Simulation summary

Crystal & Symmetry & System & Method & Lowest optical phonon at the zone centre (negative if imaginary) [cm⁻¹] \\
\hline
trigonal yttrium indium selenide YInSe$_3$ & P3m1, No. 156 & - & rev-vdW-DF2 & 28.62 \\
trigonal Sn$_2$S$_3$Te & P$\bar{3}$m1, No. 164 & biaxial ε$_∥$ = -0.5%, (0001) plane & SevenNet-0+D3(BJ) (machine-learned potential) & 44.00 \\
hexagonal intermetallic Zr$_6$PtAl$_2$ & P$\bar{6}$2m, No. 189 & - & DFT-HSE06 & 96.28 \\
triclinic CsB$_3$S$_5$ & P1, No. 1 & - & MACE-MPA-0 (machine-learned potential) & 46.21 \\